Simulation summary

Q: What does CAM-B3LYP give for Cd2Zn2RhY (space group Imm2, orthorhombic) (remark: doubtful: the cell and its end members may not have kept one structure)?
A: The mixing enthalpy with respect to F-43m YRhZn4 and F-43m YRhCd4 is 38.70 meV atom⁻¹.